Calculated properties

Co2Fe (110) (C2/m) (t_film = 10.2 Å) was studied in PET-OMat-S (machine-learned potential), where its surface energy equals 2.47 J/m2. Within TM, Ba4Sr2N3H3 (C2/m) (remark: doubtful) is found to have an electron effective mass of 0.39 m_e. Ba4SbBr5 (C2/m) was studied in r2SCAN, where its lattice constant a equals 19.72 Å, its lattice constant b equals 4.996 Å and its lattice constant c equals 8.571 Å. Sb-site Sn (site 6 of 6) in Al5InSb6 (Pm) (1 out of 12) was studied in r2SCAN+rVV10, where its computed widest gap near the Fermi level equals 1.093 eV and its computed gap between filled and empty levels equals 0.000 eV. Within PET-OMat-S (machine-learned potential), the (10-10) surface of Mg3Ir2PdIn3 (P-62m) (6.6 Å film) is found to have a surface energy of 1.13 J/m2. Within HSE06, a neutral H interstitial defect in cubic perovskite potassium tantalate (supercell of 40 atoms) is found to have a computed widest gap near the Fermi level of 3.491 eV and a computed gap between filled and empty levels of 0.000 eV. Experimentally, KTaO3 (Pm-3m) has a band gap of 3.6 eV (n-type). Within rev-vdW-DF2, a neutral vacant N site in C3N (Cmmm) (supercell of 32 atoms) (remark: doubtful: differences from other cells or methods may come from unequal k-meshes, smearings or other settings) is found to have a largest spin moment on one atom of 1.915 μB. Within HSE06, CdIn5Al2Sb8 (P-4) (middle pair) is found to have a computed widest gap near the Fermi level of 0.684 eV and a computed gap between filled and empty levels of 0.000 eV. Within PET-MAD-S 1.6 (machine-learned potential), SnPtS2Te2 (Imm2) is found to have a volume of 26.6 Å³/atom. Within HSE06, the (010) surface of Ba3SiI2 (Fddd) (6.9 Å film) is found to have a computed smallest direct gap of 0.941 eV. Cd-site Sr in rhombohedral cadmium metastannate (1 out of 8) was studied in HSE06, where its computed widest gap near the Fermi level equals 2.975 eV and its computed gap between filled and empty levels equals 2.975 eV. Experiment gives undoped CdSnO3 (ilmenite, R-3) a band gap of 3.07 eV. Hg3Mg2S6Se4Zn5 (C2) was studied in HSE06, where its density equals 5.263 g/cm³, its mean distance to the nearest neighbour equals 2.433 Å, its lattice constant a equals 5.722 Å, its lattice constant b equals 28.56 Å, its lattice constant c equals 5.736 Å and its β of the conventional cell equals 90.02 °. A neutral vacant Cl site in a sheet of BrClZr (supercell of 36 atoms) was studied in HSE06, where its computed widest gap near the Fermi level equals 0.760 eV, its computed gap between filled and empty levels equals 0.760 eV, its net spin moment of the cell equals 1 μB and its largest spin moment on one atom equals 0.344 μB. The (100) surface plane of cesium tetrafluoroantimonate(III) (C2) (t_film = 3.8 Å) was studied in r2SCAN, where its surface energy equals 0.13 J/m2. Within r2SCAN, Bi4CdGa4S (010) (R3m) (t_film = 8.9 Å) is found to have a mean distance to the nearest neighbour of 2.625 Å, a distance between the film's outermost nuclei of 7.452 Å and a shortest distance between two atoms of 2.245 Å. Ba2Ca3Ag2 (C2/m) was studied in HSE12s, where its density of states within about 0.2 eV of the Fermi level equals 0.763 states/eV per atom. Within mBEEF, FrO2Y (P6_3/mmc) is found to have a computed widest gap near the Fermi level of 3.308 eV and a computed gap between filled and empty levels of 3.308 eV. Within r2SCAN, a (010) film of ScHf5C6 (about 10 Å thick ({110} on the underlying cubic axes)) is found to have a work function of 3.69 eV. Within HSE06, a free-standing 2D crystal of CoC4N2H4Cl2 (Cmmm) (N = 2 layers) is found to have an ionization potential of 6.49 eV. Al2CuNi (11-20) (R3m) (t_film = 8.2 Å) was studied in PBEsol, where its surface energy equals 1.44 J/m2. AlAu2 (001) (Pnma) (t_film = 17.7 Å) was studied in PBEsol, where its work function equals 4.99 eV. Within PET-MAD-S 1.6 (machine-learned potential), ScZn5Zr2 (I4/mmm) (remark: without LO-TO splitting) is found to have a highest zone-center phonon of 256 cm-1. copper metavanadate (110) (P-1) (t_film = 9.6 Å) was studied in PBEsol, where its largest spin moment on one atom equals 0.593 μB. Within PET-MAD-S 1.6 (machine-learned potential), Ag4Ga3InZn4 (P3m1) is found to have a bulk modulus of 73 GPa.